At the PBEsol level, AlBPSb (space group P3m1, trigonal) (+2.4% [0001] uniaxial strain) shows an average transverse strain of -0.313 %.
At the PBEsol level, AlBP₂ (space group R3m, rhombohedral) (-1% [112̄0] uniaxial strain) shows an average transverse strain of 0.182 %.